Calculated properties

compound  system  theory  remark  result
surface reaction CH$_{3}$CH* + O* ⟶ CH$_{2}$CH* + OH* on the Rh(211) slab  -  harmonic transition-state theory on r2SCAN+rVV10//rev-vdW-DF2  the same calculation in rev-vdW-DF2 missed its lab check on barriers; the slab's lower magnetic state isn't used  log10 of the forward reaction rate per site in s⁻¹ at unit coverages and 200 °C 3.6; log10 of the forward reaction rate per site in s⁻¹ at unit coverages and 300 °C 5.1; log10 of the forward reaction rate per site in s⁻¹ at unit coverages and 400 °C 6.1; 300 °C reverse rate constant per site at unit coverages, log10(k/s⁻¹) 1.6
bond scission of adsorbed CCH$_{2}$CHC that gives CCHCHC* and H* on iridium (111)  -  harmonic transition-state theory on rev-vdW-DF2  this method missed its lab check on barriers  log10 k$_{f}$(200 °C) in s⁻¹ 5.8; log10 k$_{f}$(300 °C) in s⁻¹ 7.1; log10 k$_{f}$(400 °C) in s⁻¹ 8.0; 300 °C reverse rate constant per site at unit coverages, log10(k/s⁻¹) 4.7
COH* dissociation into OH* and C* on Cu(111)  -  harmonic transition-state theory on r2SCAN+rVV10//rev-vdW-DF2  the same calculation in rev-vdW-DF2 missed its lab check on barriers  log10 k$_{f}$(200 °C) in s⁻¹ -8.5; log10 k$_{f}$(300 °C) in s⁻¹ -4.7; log10 k$_{f}$(400 °C) in s⁻¹ -2.0
reaction Al(dmap)I* → AlI* + dmap* on Al/Ni-terminated NiAl(110)  dmap: 1-dimethylamino-2-propoxide  harmonic transition-state theory on rev-vdW-DF2  this method missed its lab check on barriers  log10 k$_{f}$(200 °C) in s⁻¹ -3.9; log10 k$_{f}$(300 °C) in s⁻¹ -0.9; log10 k$_{f}$(400 °C) in s⁻¹ 1.2; 300 °C reverse rate constant per site at unit coverages, log10(k/s⁻¹) 7.4
SiF$_{2}$CH$_{3}$* dissociation into CH$_{3}$* and SiF$_{2}$* on W(110)  -  harmonic transition-state theory on rev-vdW-DF2  this method missed its lab check on barriers  log10 k$_{f}$(200 °C) in s⁻¹ 6.3; log10 k$_{f}$(300 °C) in s⁻¹ 7.3; log10 k$_{f}$(400 °C) in s⁻¹ 8.0; 300 °C reverse rate constant per site at unit coverages, log10(k/s⁻¹) 5.0
bond scission of adsorbed CHCHCHCC that gives CCHCHCC* and H* on molybdenum (111)  -  harmonic transition-state theory on rev-vdW-DF2  this method missed its lab check on barriers  log10 k$_{f}$(200 °C) in s⁻¹ 7.7; log10 k$_{f}$(300 °C) in s⁻¹ 8.7; log10 k$_{f}$(400 °C) in s⁻¹ 9.4; 300 °C reverse rate constant per site at unit coverages, log10(k/s⁻¹) 7.2
SiH$_{2}$F* → SiH$_{2}$* + F* on Co/Si-terminated CoSi(100)  -  harmonic transition-state theory on rev-vdW-DF2  this method missed its lab check on barriers  log10 k$_{f}$(200 °C) in s⁻¹ 7.5; log10 k$_{f}$(300 °C) in s⁻¹ 8.4; log10 k$_{f}$(400 °C) in s⁻¹ 9.0; 300 °C reverse rate constant per site at unit coverages, log10(k/s⁻¹) 11.0
dissociation of adsorbed SiClI into SiCl* and I* on Si-terminated Mo$_{3}$Si(110)  -  harmonic transition-state theory on rev-vdW-DF2  this method missed its lab check on barriers  log10 k$_{f}$(200 °C) in s⁻¹ 11.2; log10 k$_{f}$(300 °C) in s⁻¹ 11.5; log10 k$_{f}$(400 °C) in s⁻¹ 11.7; 300 °C reverse rate constant per site at unit coverages, log10(k/s⁻¹) 10.2
bond scission of adsorbed CHNHCHC that gives CCHNHC* and H* on nickel (111)  -  harmonic transition-state theory on RPBE//rev-vdW-DF2  -  log10 k$_{f}$(200 °C) in s⁻¹ 9.7; log10 k$_{f}$(300 °C) in s⁻¹ 10.3; log10 k$_{f}$(400 °C) in s⁻¹ 10.8; 300 °C reverse rate constant per site at unit coverages, log10(k/s⁻¹) 7.1
the reaction CCHC* → CHC* + C* on Ru(0001) precovered with 3.9 CN per nm²  1.02 nm² cell  harmonic transition-state theory on RPBE//rev-vdW-DF2  the layer rearranges into a higher form than its reference, and a lower one may exist  log10 k$_{f}$(200 °C) in s⁻¹ 1.0; log10 k$_{f}$(300 °C) in s⁻¹ 3.2; log10 k$_{f}$(400 °C) in s⁻¹ 4.8
elementary step cyclo[CH(SiH)CHCHCHCH]_ads → Cp_ads + SiH_ads at the silicon-terminated NiSi$_{2}$(111) surface  -  harmonic transition-state theory on rev-vdW-DF2  this method missed its lab check on barriers  log10 k$_{f}$(200 °C) in s⁻¹ 9.1; log10 k$_{f}$(300 °C) in s⁻¹ 10.0; log10 k$_{f}$(400 °C) in s⁻¹ 10.6; 300 °C reverse rate constant per site at unit coverages, log10(k/s⁻¹) 10.0
dissociation of adsorbed CH$_{2}$NH$_{2}$ into adsorbed CHNH$_{2}$ and adsorbed H on the Ru/Si-terminated (110) surface of CsCl-type RuSi  -  harmonic transition-state theory on optB88-vdW//rev-vdW-DF2  the same calculation in rev-vdW-DF2 missed its lab check on barriers  log10 k$_{f}$(200 °C) in s⁻¹ 5.1; log10 k$_{f}$(300 °C) in s⁻¹ 6.3; log10 k$_{f}$(400 °C) in s⁻¹ 7.3; 300 °C reverse rate constant per site at unit coverages, log10(k/s⁻¹) 6.9